Computed values

formula, space group, case, theory, remark, result
gaseous CMe4, -, name: neopentane, binary-encounter-Bethe (BEB) theory on G0W0 levels//ωB97X-D3(BJ), not checked against measurements, total electron-impact ionization cross section at 12 eV 0.107 Å²; total electron-impact ionization cross section at 15 eV 1.43 Å²; total electron-impact ionization cross section at 20 eV 4.92 Å²; total electron-impact ionization cross section at 30 eV 10.0 Å²; total electron-impact ionization cross section at 50 eV 14.1 Å²; total electron-impact ionization cross section at 70 eV 15.0 Å²
amorphous Ga-Zn-O with Ga:Zn = 5:1, -, "Ga atom (bonded to 4 O and 1 H; to 5 O without the defect; 1.79 Å from the defect) at an O vacancy holding two H (charge +2; as one H on metal and a hydroxyl; the missing O was bonded to 3 Ga; nearest metals Ga at 1.9 Å, Ga at 2.0 Å, Ga at 2.1 Å, Zn at 3.0 Å and Ga at 3.1 Å)", r2SCAN meta-GGA, "such values missed their lab check; a learned potential made the glass; the sign means little, as η is near 1", quadrupole coupling C_Q of ⁷¹Ga -32.3 MHz; field-gradient asymmetry η 0.95
Pd, "Fm-3m, No. 225", [100] tensile deformation with full transverse and shear relaxation, r2SCAN meta-GGA, "a lower, probably false magnetic state was set aside; past the first instability in r2SCAN", true tensile stress (at 22.5% tensile strain) 20.7 GPa; true tensile stress (at 25% tensile strain) 22.0 GPa; true tensile stress (at 27.5% tensile strain) 22.9 GPa; true tensile stress (at 30% tensile strain) 23.6 GPa; true tensile stress (at 32.5% tensile strain) 24.0 GPa; true tensile stress (at 35% tensile strain) 24.3 GPa
α-cristobalite SiO2(101) with 4.9 single silanols per nm², -, "band of the umbrella of CH3 bonded to C (2 modes per cell) at the reacting site after the step O-H* + Hf(MeCp)2Me(OMe) → O-Hf(MeCp)2Me* + MeOH, 1.6 nm² cell", rev-vdW-DF2, not checked against measurements; the product may have lower forms, "infrared intensity (per cell, field normal to the surface) 0.4 km/mol"